- ScSb (space group P63/mmc), (11-20) surface, 8.2 Å film: SevenNet-l3i5 (machine-learned potential) surface energy 1.01 J m⁻²
- PdAgS4 (space group P2/c), (010) facet, 11.6 Å film: GGA-PBEsol surface energy 0.25 J m⁻²
- La3Rh2In3 (space group C2/m), (010) facet, 7.2 Å film: HSE06 hybrid DFT (remark: doubtful: it includes the strain energy of another functional's geometry) surface energy 1.14 J m⁻²
- Mg2TiAu3 (space group P4/mmm), (110) facet, 8.9 Å film: r2SCAN meta-GGA surface energy 1.10 J m⁻²
- YSeF (space group P6_3/mmc), (11-20) facet, 9.9 Å film: r2SCAN meta-GGA surface energy 0.84 J m⁻²
- Ta2Nb (space group I4/mmm), (100) facet, 8.2 Å film: vdW-DF-cx (remark: doubtful: it includes the strain energy of another functional's geometry) surface energy 2.94 J m⁻²
- FePdNi (space group I4mm), (100) facet, 5.2 Å film: GGA-PBEsol surface energy 2.31 J m⁻²
- HfMoGe (space group Pnma), (001) facet, 16.5 Å film: GGA-PBEsol surface energy 2.37 J m⁻²